| formula | space group | case | method | remark | result |
|---|---|---|---|---|---|
| CdMgSe2 | Pmmn | on the lattice of PbMgSe2 | rev-vdW-DF2 | - | median energy of the optical transitions 2.837 eV |
| Mg1 Pb1 Sn1 Te3 | C2/m | C2 chemical order, 57% hetero-pairs | AK13 | doubtful: a label or description may not fit the structure that was computed | median energy of the optical transitions 2.764 eV |
| As1 Li3 O4 | P-43n | (001) in-plane biaxial strain of +3% | LAK | - | median energy of the optical transitions 11.23 eV |
| Li6PO5F | F-43m | - | r²SCAN | - | median energy of the optical transitions 12.59 eV |
| Br1 Pb1 Sb1 Sr1 | R3m | - | r²SCAN+rVV10 | - | median energy of the optical transitions 3.703 eV |
| stannite Cu2ZnGeS4 | - | - | BLYP | - | median energy of the optical transitions 4.499 eV |
| CdBe2S3 | Cc | - | r²SCAN | - | median energy of the optical transitions 7.256 eV |
| Al2SSeTe | P1 | P1 order with 62% unlike pairs | HSE | - | median energy of the optical transitions 6.394 eV |
| Cu2 In1 Te4 Y1 | P2/m | - | TASK | - | median energy of the optical transitions 3.736 eV |
| O5 Ta2 | C2/m | applied [001]–[010] shear of +3% | r²SCAN | doubtful: it relaxed to a cell whose proportions differ from the given one's by over 8% | median energy of the optical transitions 7.913 eV; energy relative to the unstrained cell 1.091 meV/atom; shear stress 0.663 GPa |
| O8 Pb1 Sn3 | Pm | - | SCAN+rVV10 | - | median energy of the optical transitions 7.617 eV |
| As3 Cd1 Cs1 Zn3 | Pmm2 | - | OFR2 | - | median energy of the optical transitions 3.300 eV |
| Ag2HgSiS4 | Pmn21 | -1.5% biaxial strain in the (001) plane | GGA-PBEsol | - | median energy of the optical transitions 4.729 eV; energy relative to the unstrained cell 2.949 meV/atom; mean in-plane stress, positive in tension -1.303 GPa |
| monoclinic InNbO4 | - | +1.5% uniaxial deformation along [010], cell otherwise fixed | G0W0+BSE | - | median energy of the optical transitions 8.028 eV |
| 4H-SnS2 | P63mc | - | r²SCAN+D3(BJ) | - | median energy of the optical transitions 5.868 eV |
| Cl6 I1 Rb1 | R-3m | - | GGA-PBEsol | doubtful: two programs disagree under PBEsol | median energy of the optical transitions 3.703 eV |
| Al1 Ga1 Li2 Se4 | I-4 | - | HSE06+BSE | - | median energy of the optical transitions 5.738 eV |
| γ-Si3N4 | - | (111) in-plane biaxial strain of -1.5% | TM | - | median energy of the optical transitions 10.53 eV; energy relative to the unstrained cell 10.29 meV/atom; mean in-plane stress, positive in tension -13.37 GPa |
| ZnSeO4 | I41/a | +1.5% uniaxial strain along [100], other dimensions held | r²SCAN+D3(BJ) | - | median energy of the optical transitions 9.687 eV |
| Xe | Fm-3m | - | HSE06+BSE | - | median energy of the optical transitions 8.253 eV |
| Cd2 Se3 Te1 Zn2 | P3m1 | - | r²SCAN | - | median energy of the optical transitions 5.122 eV |
| Lu2 O7 Pb2 | Fd-3m | at the lattice parameters of Lu2Ru2O7 | r²SCAN | - | median energy of the optical transitions 8.644 eV |
| Bi1 In1 O3 | Pna21 | (100)-plane biaxial strain: +2.25%, cell clamped out of plane | GGA-PBEsol | - | median energy of the optical transitions 5.548 eV; energy relative to the unstrained cell 7.659 meV/atom; mean in-plane stress, positive in tension 4.085 GPa |
| As1 S3 Sc3 | Cm | - | GGA-PBEsol | - | median energy of the optical transitions 4.315 eV |
| As1 Bi1 Ca2 O1 Sr2 | I4mm | - | HLE17 | - | median energy of the optical transitions 4.041 eV |
| Kr | Fm-3m | - | r²SCAN+D3(BJ) | - | median energy of the optical transitions 13.57 eV |
| Mo1 S2 | P-6m2 | - | r²SCAN+D3(BJ) | - | median energy of the optical transitions 4.187 eV |
| Ca2 H2 O3 | P-3m1 | +1.6% uniaxial deformation along [11-20], cell otherwise fixed | rev-vdW-DF2 | - | median energy of the optical transitions 9.386 eV; energy relative to the unstrained cell 0.896 meV/atom; uniaxial stress, positive in tension 1.927 GPa |
| BSe | P-3m1 | - | r²SCAN+D3(BJ) | - | median energy of the optical transitions 6.445 eV |
| Li2 Lu1 S4 Y1 | I-4m2 | - | r²SCAN | - | median energy of the optical transitions 6.463 eV |
| N | Pa-3 | - | HSEsol | - | median energy of the optical transitions 13.94 eV |
| MgC2 | P42/mnm | +0.8% biaxial strain in the (001) plane | GGA-PBEsol | - | median energy of the optical transitions 6.386 eV; energy relative to the unstrained cell 0.993 meV/atom; mean in-plane stress, positive in tension 1.773 GPa |